2H-GdI2 by r2SCAN+rVV10 shifted to the HSE06 gap => calculated onset–gap separation (E_onset − E_gap) 1.25 eV, direct absorption edge (α = 10 μm⁻¹) 2.32 eV, coefficient of direct absorption for 589 nm light 0.82 per μm, theoretical maximum power conversion efficiency of a 0.5 μm thick solar cell from direct absorption 8.8 %
K2Ca2BiSb [P4mm] by r2SCAN+rVV10 shifted to the HSE06 gap => calculated onset–gap separation (E_onset − E_gap) 0.16 eV, direct absorption edge (α = 10 μm⁻¹) 2.40 eV, coefficient of direct absorption for 589 nm light 2.4 per μm, theoretical maximum power conversion efficiency of a 0.5 μm thick solar cell from direct absorption 20.6 %
BaGa2Po4 [I422] by r2SCAN+rVV10 shifted to the HSE06 gap => calculated onset–gap separation (E_onset − E_gap) 1.37 eV, direct absorption edge (α = 10 μm⁻¹) 1.97 eV, coefficient of direct absorption for 589 nm light 21 per μm, theoretical maximum power conversion efficiency of a 0.5 μm thick solar cell from direct absorption 2.6 %
Cs2TiI2Cl4 [I4/mmm] by r2SCAN+rVV10 shifted to the HSE06 gap => calculated onset–gap separation (E_onset − E_gap) 0.12 eV, direct absorption edge (α = 10 μm⁻¹) 2.68 eV, coefficient of direct absorption for 589 nm light 0.00 per μm, theoretical maximum power conversion efficiency of a 0.5 μm thick solar cell from direct absorption 12.5 %
ZnVSi2O6 [C2/c] by r2SCAN+U shifted to the HSE06 gap => calculated onset–gap separation (E_onset − E_gap) 1.64 eV, direct absorption edge (α = 10 μm⁻¹) 5.79 eV, coefficient of direct absorption for 589 nm light 0.00 per μm, theoretical maximum power conversion efficiency of a 0.5 μm thick solar cell from direct absorption 2.2 %
BiInSe3 [Pnma] by r2SCAN+rVV10 shifted to the HSE06 gap => calculated onset–gap separation (E_onset − E_gap) 0.25 eV, direct absorption edge (α = 10 μm⁻¹) 2.36 eV, coefficient of direct absorption for 589 nm light 4.3 per μm, theoretical maximum power conversion efficiency of a 0.5 μm thick solar cell from direct absorption 19.7 %
ZnO [P63mc] by r2SCAN shifted to the HSE06 gap => calculated onset–gap separation (E_onset − E_gap) 0.01 eV, direct absorption edge (α = 10 μm⁻¹) 3.12 eV, coefficient of direct absorption for 589 nm light 0.00 per μm, theoretical maximum power conversion efficiency of a 0.5 μm thick solar cell from direct absorption 12.9 %
Cu2NiMn3(PO4)6 [P1] by r2SCAN+U shifted to the HSE06 gap => calculated onset–gap separation (E_onset − E_gap) 0.20 eV, direct absorption edge (α = 10 μm⁻¹) 3.08 eV, coefficient of direct absorption for 589 nm light 0.90 per μm, theoretical maximum power conversion efficiency of a 0.5 μm thick solar cell from direct absorption 19.5 %
SbTeI [C2/m] by r2SCAN+rVV10 shifted to the HSE06 gap => calculated onset–gap separation (E_onset − E_gap) 0.47 eV, direct absorption edge (α = 10 μm⁻¹) 2.06 eV, coefficient of direct absorption for 589 nm light 12 per μm, theoretical maximum power conversion efficiency of a 0.5 μm thick solar cell from direct absorption 19.0 %
BaCuGaP2 [C2/m] by r2SCAN shifted to the HSE06 gap => calculated onset–gap separation (E_onset − E_gap) 0.54 eV, direct absorption edge (α = 10 μm⁻¹) 2.07 eV, coefficient of direct absorption for 589 nm light 11 per μm, theoretical maximum power conversion efficiency of a 0.5 μm thick solar cell from direct absorption 10.9 %
Na2BaPu2O7 [I4/mmm] by r2SCAN shifted to the HSE06 gap => calculated onset–gap separation (E_onset − E_gap) 0.49 eV, direct absorption edge (α = 10 μm⁻¹) 3.70 eV, coefficient of direct absorption for 589 nm light 0.00 per μm, theoretical maximum power conversion efficiency of a 0.5 μm thick solar cell from direct absorption 4.1 %
SrV10O15 [Cmce] by r2SCAN+U shifted to the HSE06 gap => calculated onset–gap separation (E_onset − E_gap) 0.03 eV, direct absorption edge (α = 10 μm⁻¹) 2.02 eV, coefficient of direct absorption for 589 nm light 21 per μm, theoretical maximum power conversion efficiency of a 0.5 μm thick solar cell from direct absorption 25.7 %